Computed values

TS of the protolysis MoO2Br2(g) + N2H4(g) → MoO2(NH2NH)Br(g) + HBr(g), step 2 of the 2-step singlet mechanism; ωB97X-D3(BJ); distance between the Mo and Br atoms whose bond is broken in the reaction 4.24 Å; Mayer bond order for the molybdenum–bromine bond that undergoes cleavage in the reaction 0.03; distance between the H and N atoms whose bond is broken in the reaction 1.33 Å; Mayer bond order for the hydrogen–nitrogen bond that undergoes cleavage in the reaction 0.34; Mo–N separation for the bond created by the reaction 2.06 Å; Mayer bond order for the molybdenum–nitrogen bond established in the course of the reaction 1.20